First-principles data

We ran r²SCAN on Y12Co5Bi (Immm) and found that its shear modulus of elasticity is 31 GPa and its Young's modulus is 79 GPa.